Simulation summary

[r2SCAN+rVV10] CaScAu2Pb2 in No. 164: density of states within about 0.2 eV of the Fermi level = 0.502 states/eV per atom
[optB88-vdW] Y2ScAl6 in No. 191: density of states within about 0.2 eV of the Fermi level = 0.391 states/eV per atom
[r2SCAN] TiIrCoIn in No. 216: density of states within about 0.2 eV of the Fermi level = 0.356 states/eV per atom, mean Fermi velocity = 4.189 10⁵ m/s, spin polarisation near the Fermi level = 78.06 %, largest spin moment on one atom = 1.427 μB
[r2SCAN] La2PdCu in No. 123: density of states within about 0.2 eV of the Fermi level = 0.857 states/eV per atom, mean Fermi velocity = 4.401 10⁵ m/s, Drude plasma energy (mean over directions) = 4.817 eV, Drude plasma energy (in the basal plane) = 4.908 eV, Drude plasma energy (along c) = 4.630 eV, resistivity times mean free path, ρλ (mean over directions) = 11.42 10⁻¹⁶ Ω m²
[r2SCAN] CaLi2 in No. 227: density of states within about 0.2 eV of the Fermi level = 0.706 states/eV per atom, Drude plasma energy (mean over directions) = 5.614 eV, resistivity times mean free path, ρλ (mean over directions) = 11.25 10⁻¹⁶ Ω m²
[HSEsol+SOC] ZnSb2 in No. 71: density of states within about 0.2 eV of the Fermi level = 0.451 states/eV per atom
[WC] Ta2Ru3Al in P4/mmm: density of states within about 0.2 eV of the Fermi level = 0.821 states/eV per atom
[LDA] K2HfRuO6 in No. 225, in the unit cell of K2NbRuO6: density of states within about 0.2 eV of the Fermi level = 0.467 states/eV per atom